Simulation summary

With r2SCAN+U shifted to the HSE06 gap, we obtain for monoclinic CdCo4O8 in C2/m a static index of refraction (electronic only) of 2.47, a high-frequency dielectric constant ε∞ of 6.09, a RI at 589 nm of 2.71, a static electronic birefringence of 0.403, a refractive-index anisotropy at 589 nm of 0.561 and a direct optical absorption onset E_onset at 1 μm⁻¹ of 2.47 eV.
Calculations on triclinic AuIn3O6 in P-1 with r2SCAN shifted to the HSE06 gap yield a static index of refraction (electronic only) of 2.24, a high-frequency dielectric constant ε∞ of 5.02, a RI at 589 nm of 2.35, a static electronic birefringence of 0.336, a refractive-index anisotropy at 589 nm of 0.410 and an Abbe's number of 14.
With r2SCAN shifted to the HSE06 gap, we obtain for triclinic KCu2AsS3 in P-1 a static index of refraction (electronic only) of 2.67, a high-frequency dielectric constant ε∞ of 7.15, a RI at 589 nm of 3.06, a static electronic birefringence of 0.322, a refractive-index anisotropy at 589 nm of 0.539 and a direct optical absorption onset E_onset at 1 μm⁻¹ of 2.24 eV.
With r2SCAN+U+rVV10 shifted to the HSE06 gap, we obtain for trigonal (NH4)2CrF5·6H2O in P-3c1 a static index of refraction (electronic only) of 1.45, a high-frequency dielectric constant ε∞ of 2.11, a RI at 589 nm of 1.46, a static electronic birefringence of 0.021, a refractive-index anisotropy at 589 nm of 0.021 and an Abbe's number of 79.
Calculations on plumboselite (Pb3O2(SeO3)) with r2SCAN+rVV10 shifted to the HSE06 gap yield a static index of refraction (electronic only) of 2.24, a high-frequency dielectric constant ε∞ of 5.00, a RI at 589 nm of 2.33, a static electronic birefringence of 0.068, a refractive-index anisotropy at 589 nm of 0.075 and an Abbe's number of 17.
With r2SCAN shifted to the HSE06 gap+SOC, we obtain for IrSe2F in P3m1 a static index of refraction (electronic only) of 3.02, a high-frequency dielectric constant ε∞ of 9.10, a RI at 589 nm of 3.67, a static electronic birefringence of 0.672, a refractive-index anisotropy at 589 nm of 1.095 and a direct optical absorption onset E_onset at 1 μm⁻¹ of 2.22 eV.
With r2SCAN shifted to the HSE06 gap, we obtain for orthorhombic AgSb5O13 in Cmcm a static index of refraction (electronic only) of 1.94, a high-frequency dielectric constant ε∞ of 3.78, a RI at 589 nm of 2.00, a static electronic birefringence of 0.059, a refractive-index anisotropy at 589 nm of 0.067 and a direct optical absorption onset E_onset at 1 μm⁻¹ of 2.82 eV.
With r2SCAN shifted to the HSE06 gap, we obtain for rhombohedral LiZn4As3 in R-3m a static index of refraction (electronic only) of 3.53, a high-frequency dielectric constant ε∞ of 12.5, a RI at 589 nm of 4.52, a static electronic birefringence of 0.087, a refractive-index anisotropy at 589 nm of 0.224 and a direct optical absorption onset E_onset at 1 μm⁻¹ of 1.75 eV.
With r2SCAN shifted to the HSE06 gap, we obtain for monoclinic NaEu(SO4)2 in P2_1/m a static index of refraction (electronic only) of 1.69, a high-frequency dielectric constant ε∞ of 2.85, a RI at 589 nm of 1.78, a static electronic birefringence of 0.133, a refractive-index anisotropy at 589 nm of 0.209 and a direct optical absorption onset E_onset at 1 μm⁻¹ of 2.61 eV.
Calculations on triclinic CoVO3 in P-1 with r2SCAN+U shifted to the HSE06 gap yield a static index of refraction (electronic only) of 2.37, a high-frequency dielectric constant ε∞ of 5.62, a RI at 589 nm of 2.50, a static electronic birefringence of 0.277, a refractive-index anisotropy at 589 nm of 0.330 and an Abbe's number of 11.
With r2SCAN shifted to the HSE06 gap, we obtain for TlAg5F6 in C2/m a static index of refraction (electronic only) of 2.01, a high-frequency dielectric constant ε∞ of 4.03, a RI at 589 nm of 2.10, a static electronic birefringence of 0.043, a refractive-index anisotropy at 589 nm of 0.054 and a direct optical absorption onset E_onset at 1 μm⁻¹ of 3.24 eV.
With r2SCAN+rVV10 shifted to the HSE06 gap, we obtain for tetragonal Tl2HfBr5Cl in I4mm a static index of refraction (electronic only) of 2.10, a high-frequency dielectric constant ε∞ of 4.40, a RI at 589 nm of 2.18, a static electronic birefringence of 0.003, a refractive-index anisotropy at 589 nm of 0.003 and an Abbe's number of 19.